formula; symmetry; functional; result
Sc2AuAl; P4/mmm; r²SCAN; "magnitude of the Au quadrupole coupling constant 61.0 MHz; highest-frequency Au NQR line 30.5 MHz"
ScTa2Pt9; P4/mmm; r²SCAN; "magnitude of the Ta quadrupole coupling constant 201 MHz; highest-frequency Ta NQR line 43.1 MHz"
LaIrAuSn2; P4/nmm; r²SCAN; "magnitude of the Au quadrupole coupling constant 110 MHz; highest-frequency Au NQR line 55.0 MHz"
Ca2AuGa3Al4; P-4m2; r²SCAN; "magnitude of the Au quadrupole coupling constant 247 MHz; highest-frequency Au NQR line 123 MHz"
Mg2Ir2Ge3; C2/m; r²SCAN; "magnitude of the Ir quadrupole coupling constant 111 MHz; highest-frequency Ir NQR line 55.4 MHz"
Cs2AuHgCl; P4/nmm; r2SCAN+rVV10; "magnitude of the Hg quadrupole coupling constant 8.37 MHz; highest-frequency Hg NQR line 4.19 MHz"
CaIrAl2; Cmcm; r²SCAN; "magnitude of the Ir quadrupole coupling constant 318 MHz; highest-frequency Ir NQR line 160 MHz"
Mg3Pd2Au2; C2/m; r²SCAN; "magnitude of the Au quadrupole coupling constant 169 MHz; highest-frequency Au NQR line 87.7 MHz"